DFT results

Formula, Case, Method, Remark, Result
InGaZnO4 in the amorphous state, "Ga atom (bonded to 4 O at 1.83 to 1.91 Å), melt-quench model no. 2, without defects", HSE06 on r²SCAN geometries, such values missed their lab check; a learned potential made the glass, C_Q(⁷¹Ga) 17.2 MHz
amorphous Ga-Zn mixed oxide with a molar Ga-to-Zn ratio of 5:1, "Ga atom (bonded to 5 O at 1.83 to 2.07 Å), melt-quench model no. 1, without defects", HSE06 on r²SCAN geometries, such values missed their lab check; a learned potential made the glass, C_Q(⁷¹Ga) -25.3 MHz
amorphous In-Ga mixed oxide with a molar In-to-Ga ratio of 3:1, "Ga atom (bonded to 5 O; to 4 O without the defect; 3.73 Å from the defect) at an O vacancy (charge 0; the missing O was bonded to 3 In and 1 Ga; nearest metals Ga at 1.5 Å, In at 1.8 Å, In at 2.4 Å, In at 3.3 Å and Ga at 3.3 Å)", HSE06 on r²SCAN geometries, such values missed their lab check; a learned potential made the glass, C_Q(⁷¹Ga) -22.2 MHz
Ga2O3 in the amorphous state, "Ga atom (bonded to 4 O; 3.35 Å from the defect) at interstitial H (charge -1; as a hydroxyl; nearest metals Ga at 2.5 Å, Ga at 2.5 Å, Ga at 2.8 Å, Ga at 3.0 Å and Ga at 3.0 Å)", HSE06 on r²SCAN geometries, "such values missed their lab check; a learned potential made the glass; metals trap two of the electrons, and in HSE06 such forms are almost never as stable as charge +1; includes a lasting rearrangement of the glass; the sign means little, as η is near 1", C_Q(⁷¹Ga) 26.1 MHz
a-InGaZnO (In:Ga:Zn = 1:3:2), "Ga atom (bonded to 5 O; to 4 O without the defect; 3.39 Å from the defect) at interstitial H (charge -1; as a hydroxyl; nearest metals Zn at 2.6 Å, Ga at 2.6 Å, Ga at 2.7 Å, In at 3.3 Å and In at 3.3 Å)", r²SCAN, "such values missed their lab check; a learned potential made the glass; metals trap two of the electrons, and in HSE06 such forms are almost never as stable as charge +1", C_Q(⁷¹Ga) -29.6 MHz; EFG asymmetry parameter η 0.38
amorphous In-Ga-Zn oxide (In:Ga:Zn = 2:1:1), "Ga atom (bonded to 5 O at 1.89 to 2.00 Å), defect-free, quenched sample 3", HSE06 on r²SCAN geometries, "such values missed their lab check; a learned potential made the glass; the sign means little, as η is near 1", C_Q(⁷¹Ga) -12.8 MHz
amorphous Ga-Zn oxide (Ga:Zn = 1:2), "Ga atom (bonded to 4 O; to 5 O without the defect; 2.59 Å from the defect) at interstitial H (charge -1; as a hydroxyl; nearest metals Zn at 2.3 Å, Zn at 2.4 Å, Ga at 2.6 Å, Ga at 2.6 Å and Ga at 2.9 Å)", LAK on r²SCAN geometries, "such values missed their lab check; a learned potential made the glass; metals trap two of the electrons, and in HSE06 such forms are almost never as stable as charge +1", C_Q(⁷¹Ga) -12.9 MHz